A (010)-oriented surface of Sc$_5$Bi (Cmmm, no. 65) (13.9 Å film) was studied in WC (remark: doubtful: it includes the strain energy of another functional's geometry), where its surface energy equals 1.6 J/m2.